First-principles data

PBEsol ΔSCF on r²SCAN+rVV10 geometries predicts that a C atom (in CH3Zn; bonded to 3 H and Zn) of reacted ZnMe2 (split into CH3Zn (on Ru) and CH3 (on Ru)) on bare Ru(0001) (coverage 0.99 per nm²) (remark: its lab check passed, but had no case like this; other products may be lower; a charge-transfer final state, so the main line may lie higher) has a C 1s core-level binding energy relative to E_F (calibrated against one experimental peak) of 282.91 eV. a collision-limit estimate on PBE0-D3(BJ) gives the gas-phase reaction Al(allyl)3 → Al(allyl)2 + allyl (remark: not checked against measurements) an upper-limit estimate of log10(k_∞ / s⁻¹) at T = 200 °C of -8.0, an upper-limit estimate of log10(k_∞ / s⁻¹) at T = 300 °C of -3.2 and an upper-limit estimate of log10(k_∞ / s⁻¹) at T = 400 °C of 0.1. r²SCAN+rVV10 gives the surface formed by adsorbing HF on bare rutile TiO2(110) at an areal density of 7.8 nm⁻² (surface unit cell of 1.15 nm²) (remark: a rebuilt layer, which a real surface needn't reach; sensitive to the slab's thickness) a ΔV_vac relative to the unmodified surface, referenced to the bulk-like potential in the slab interior of -0.02 eV. r²SCAN+rVV10 gives SiH3Me adsorbed on α-cristobalite SiO2(101) with 4.9 single silanols per nm² (molecularly adsorbed at 0.61 per nm²) a distortion energy of the surface on adsorption of 0.02 eV, an E(adsorbate in adsorbed geometry) − E(relaxed free adsorbate) of 0.01 eV, an interaction energy between the deformed adsorbate and the deformed surface of -0.35 eV and an adsorption energy contribution from nonlocal vdW correlation of -0.16 eV. HSE06 hybrid DFT gives a Si dangling bond (backed by two Si and one O) near the interface of SiO2 on Si(001) (model 3) (0.8 angstroms inside the silicon from interface 2) (remark: one site in one model) a M_tot (spin) for charge state 0 of 1 μB, a minimum bond length at the Si atom (Si–O bond), charge state 0 of 1.635 Å, an IAO partial charge on Si (charge state 0) of 0.55 e and a maximum on-site spin moment from Hirshfeld partitioning, on Si, charge state 0 of 0.53 μB. r²SCAN-D4//PBE0-D3(BJ) predicts that the gas-phase reaction BMe2(NMe2) → BHMe2 + MeN=CH2 (remark: not checked against measurements) has a ΔH‡ (298 K), one step of 238.4 kJ mol⁻¹. HSE06 hybrid DFT predicts that Ru on Ge's site in alpha-quartz GeO2 (P3121) (remark: not converged with the cell's size; less sure for a partly filled d or f shell; a charge may not be stable; the carriers may be the host's own; the host's gap may be too narrow) has a (3+/2+) charge transition level above the VBM of 0.29 eV and a (3+/2+) charge transition level below the CBM of 5.56 eV. PBEsol on HSE06 geometries gives a pair made of a Zn-on-In substitution and a missing In atom in c-In2O3 (charge -1, spin 1/2, on the In site with 6 O at a mean 2.18 Å and the In site with 6 O at a mean 2.19 Å, about C1 symmetry, nucleus: In with 5 O at 2.09 to 2.20 Å, 3.36 Å from the atom with the most spin) a ¹¹⁵In nuclear quadrupole coupling constant of 296 MHz and an integrated spin magnetization in the atom's Voronoi volume of 0.001 electrons. RPBE//rev-vdW-DF2 gives CH3C(CH2)NCHC surface species on a CoSi2(111) slab with silicon termination (remark: the same calculation in rev-vdW-DF2 missed its lab check) an E_form (ref. CH4(g), NH3(g), H2(g)) of 7.75 eV. r2SCAN meta-GGA predicts that Al diffusing interstitially in zircon-type HfSiO4 (path: the lowest for long-range travel along one line, charge +3) (remark: not checked against measurements) has a migration energy E_m at ΔV/V_0 = -1.5% (hydrostatic) of 0.582 eV, a migration energy E_m at ΔV/V_0 = +1.5% (hydrostatic) of 0.473 eV, a diffusion barrier at -2% equibiaxial strain in the (001) plane of 0.702 eV, a diffusion barrier at +2% equibiaxial strain in the (001) plane of 0.370 eV, an E_m under [100] uniaxial stress at -1% strain (most favourable orientation) of 0.633 eV and an E_m under [100] uniaxial stress at +1% strain (most favourable orientation) of 0.555 eV. rev-vdW-DF2 gives the band of the bend of SiH bonded to three Si (4 modes per cell) at the reacting site after the step H* + H* → H2(g) (with one atom from each of two neighbouring top atoms that aren't dimerised (SiH-H and SiH-H); each site atom also has an outer H) on H-capped (001) face of silicon with 2×1 periodicity (2.4 nm² supercell) (remark: the product may have lower forms) an intensity-weighted ⟨ν̃_harm⟩ of 599 1/cm. a collision-limit estimate on ωB97M(2)//PBE0-D3(BJ) predicts that the gas-phase reaction GaHCl2 → GaHCl + Cl (remark: not checked against measurements) has an upper-limit estimate of log10(k_∞ / s⁻¹) at T = 200 °C of -29.9, an upper-limit estimate of log10(k_∞ / s⁻¹) at T = 300 °C of -21.7 and an upper-limit estimate of log10(k_∞ / s⁻¹) at T = 400 °C of -16.0. RPBE ΔSCF on r²SCAN+rVV10 geometries predicts that a surface Ti atom (bonded to 5 N, and to Cl of the adsorbate; 0.1 Å below the adsorbate-free surface's top heavy atom; one of 3 alike) beside reacted Si(nPr)Cl3 (split into C3H7Cl2Si (on Ti) and Cl (on Ti)) on bare TiN(100) surface (surface concentration Γ = 0.86 nm⁻²) (remark: its lab check passed, but had no case like this; other products may be lower) has a Ti 2p3/2 chemical shift referenced to the substrate's own Ti 2p3/2 line of 0.20 eV. HSE06 hybrid DFT gives a missing O atom in sinoite (Si2N2O) (M_tot = 1 μ_B at q = +1, M_tot = 0 μ_B at q = 0) (remark: one charge is never the lowest (negative U); such values missed their lab check) an E(q = +1, R_eq of q = 0) − E(q = +1, R_eq of q = +1) of 1.25 eV, a mean number of phonons emitted (Huang–Rhys factor) on relaxing in charge state +1 from the charge 0 geometry of 33, an effective phonon frequency ħΩ for charge state +1 in the +1/0 configuration coordinate diagram of 33 meV, an E(q = 0, R_eq of q = +1) − E(q = 0, R_eq of q = 0) of 1.84 eV, a mean number of phonons emitted (Huang–Rhys factor) on relaxing in charge state 0 from the charge +1 geometry of 36 and an effective phonon frequency ħΩ for charge state 0 in the +1/0 configuration coordinate diagram of 47 meV. HSE06 on r²SCAN geometries gives an In atom (bonded to 4 O; 3.36 Å from the defect) at interstitial H (charge -1; as H on metal; nearest metals In at 1.9 Å, In at 1.9 Å, In at 3.0 Å, In at 3.1 Å and In at 3.4 Å) in a-InZnO (In:Zn = 2:1) (remark: such values missed their lab check, which had only other elements; a learned potential made the glass; the structure isn't a minimum in HSE06; usually not the lowest form at this charge) a ¹¹⁵In quadrupolar coupling constant C_Q of -245 MHz. ωB97X-D3(BJ) predicts that gaseous AlH(OtBu) (name: (tert-butoxo)hydridoaluminium) has an Al Hirshfeld charge of 0.37 e, a Hirshfeld charge on the terminal H atom bonded to the central Al of -0.15 e, a total Hirshfeld charge of the OC(CH₃)₃ fragment of -0.22 e, a Hirshfeld spin population ρ_spin(Al) of 0.77, an unpaired spin population on the terminal H of the central Al from Hirshfeld analysis of 0.13 and a Hirshfeld-integrated spin density ρ_s on the tert-butoxide group of 0.10.